formula; space group; method; result
Ag2CdI4; I-42m; r²SCAN; "n (E ⊥ c) 2.120; n (E ∥ c) 2.126"
Li2AgSbS4; I-4; r²SCAN; "one-dimensional rms displacement of Li atoms at 0 K 0.097 angstrom; one-dimensional rms displacement of Ag atoms at 0 K 0.056 angstrom; one-dimensional rms displacement of Sb atoms at 0 K 0.040 angstrom; one-dimensional rms displacement of S atoms at 0 K 0.058 angstrom"